Computed values

Calculations on Pd_3 cluster on monolayer WSe₂ (no chemical reaction with the support) with DFT-PBEsol (remark: the same calculation in r2SCAN+rVV10 missed its lab check) yield an energy of the heaped or upright form less the flat-lying form of 1.08 eV.
With PBEsol + non-self-consistent spin-orbit coupling on rescaled r2SCAN geometries, we obtain for tungsten monocarbide in P-6m2, hexagonal (remark: not checked against measurements) a bulk ballistic conductance per unit area along [2-1-10] at 300 K of 0.298 ×10¹⁵ S/m².
With harmonic transition-state theory on r2SCAN+rVV10//rev-vdW-DF2, we obtain for Al(CH₃)Cl₂* → AlCl₂* + CH₃* on Al/Sc-terminated Al₃Sc(111) (remark: the same calculation in rev-vdW-DF2 missed its lab check on barriers) a log10 of the rate constant of the forward reaction in s⁻¹ at 200 °C of 4.4, a log10 of the rate constant of the forward reaction in s⁻¹ at 300 °C of 5.7, a log10 of the rate constant of the forward reaction in s⁻¹ at 400 °C of 6.6, a log10 k_b (s⁻¹ per site, unit coverages) at 300 °C of 7.5 and a log10 of the reactive sticking coefficient at 300 °C of 0.0.
Calculations on wurtzite AlN with 16.7% Ca and 16.7% Zr on the cation sublattice ((0001) layer biaxially strained by -1%, one Al₃₂Ca₈Zr₈N₄₈ quasirandom cell, no configurational averaging) with DFT (LDA) (remark: not checked against measurements) yield an open-circuit LA velocity along c, v_L^D of 8.21 km/s.
Calculations on MoOF₄ adsorbed on the Mo(110) surface with RPBE//rev-vdW-DF2 (remark: the same calculation in rev-vdW-DF2 missed its lab check on binding energies) yield a ΔG_ads (harmonic approximation, 200 °C, 10 Pa) of -0.64 eV, a ΔG_ads (harmonic approximation, 300 °C, 10 Pa) of -0.36 eV and a ΔG_ads (harmonic approximation, 400 °C, 10 Pa) of -0.09 eV.
With DFT-PBEsol, we obtain for a 5-atom Au cluster on bare ZrN(100) (lowest form found, unreacted with the surface) (remark: the same calculation in r2SCAN+rVV10 missed its lab check; a larger cell may hold a lower, longer shape) a per-atom dissociation energy of the supported cluster into isolated adatoms of 0.14 eV, an adatom detachment energy (one atom, final state an isolated adatom) of 0.37 eV, a ΔE per atom relative to bulk metal of 0.36 eV, a mean adsorption energy per atom relative to free atoms (positive = exothermic) of 3.37 eV and a ΔE of fission into supported clusters of size 3 and 2 of 0.50 eV.
Calculations on molecular H₂ at an interstitial site in a-InGaZnO₄ generated with a cooling rate of 3 K/ps (mean of void-adjacent sites) with DFT-HSE06 (remark: a learned potential made the glass; not checked against measurements) yield a lowest single-hop E_a (H₂ → metal–H + OH, q = 0) of 0.61 eV and a minimum E_a for one intersite jump of H₂ (q = 0) of 0.81 eV.
With transition-state theory with Eckart tunneling on CCSD(T)//ωB97X-D3(BJ), we obtain for the protolytic elimination of CH₄ from AlH(CH₃)₂ + HCl to form AlH(CH₃)Cl in the gas phase (remark: the same calculation in ωB97M-V missed its lab check on rates) a log10 of the high-pressure-limit rate constant (cm³ molecule⁻¹ s⁻¹) at 100 °C of -14.1, a log10 of the high-pressure-limit rate constant (cm³ molecule⁻¹ s⁻¹) at 200 °C of -13.9, a log10 of the high-pressure-limit rate constant (cm³ molecule⁻¹ s⁻¹) at 300 °C of -13.6 and a log10 of the high-pressure-limit rate constant (cm³ molecule⁻¹ s⁻¹) at 400 °C of -13.5.